DFT results

dicalcium manganate [Cmce] by r2SCAN+U -> average Bader volume of Ca 11.5 Å^3, average Bader volume of Mn 6.4 Å^3, average Bader volume of O 12.8 Å^3
Rh12Si5 [I4/m] by r²SCAN -> bare Drude plasma energy 2.88 eV, unscreened plasma energy (minimum over polarisation directions) 2.22 eV, lowest bulk plasmon energy 18.81 eV, negative of the ratio of the real to the imaginary part of the permittivity at 633 nm 0.30, solar absorptance α_s (opaque) 36 %, luminous transmittance of a 10 nm thick film 22 %
Sc4MgPd3 [P4/mmm] by r²SCAN -> modulus of rigidity 35.3 GPa, elastic modulus (E) 94.3 GPa, Poisson coefficient 0.34, mass per unit volume 5.79 g cm⁻³, inverse volume compressibility 96.2 GPa, Ranganathan–Ostoja-Starzewski anisotropy index 0.28
AgNiCrF6 [P-31c] by r2SCAN+U -> magnetization M 0.11 Bohr magnetons per atom
LaIrZn2 [R3m] by r²SCAN -> cell volume per atom 20.8 Å^3/atom
Ge2W9O27 [Cm] by r2SCAN+U -> magnetization 0.003 T, spin polarization of the density of states at the Fermi level 3 %
LuPtGe [Pnma] by r²SCAN -> Fermi-level density of states g(E_F) in the presence of SOC 0.34 per eV per atom
CuCdCr4O8 [I-4m2] by r2SCAN+U -> calculated band gap E_g 0.66 eV
Ca4NiAg [C2/c] by r²SCAN -> avg. Bader charge (Ca) 1.15 e, avg. Bader charge (Ni) -2.21 e, avg. Bader charge (Ag) -2.40 e
SiNCl [Pca21] by r2SCAN+rVV10 -> calculated minimum direct energy gap 6.14 eV
Ba3YGa2O8 [C2/m] by r²SCAN -> shortest Ga–O bond length 1.84 Å, shortest Y–O bond length 2.22 Å, shortest Ba–O bond length 2.53 Å
LiCaIrH6 [F-43m] by r²SCAN -> formation enthalpy -0.65 eV per atom
Ba2PN3 [Cmcm] by r²SCAN -> conduction-band effective mass 0.68 m₀
MgAg4Au4 [I4/mmm] by r²SCAN -> elastic modulus c11 168 GPa, elastic modulus c12 80.2 GPa, elastic modulus c13 105 GPa, elastic modulus c33 139 GPa, elastic modulus c44 38.0 GPa, elastic modulus c66 16.5 GPa
Zn(OH)2 [P212121] by HSE06 -> calculated band gap E_g 4.91 eV
La3AgN3 [P4/mmm] by r²SCAN -> formation enthalpy -1.21 eV per atom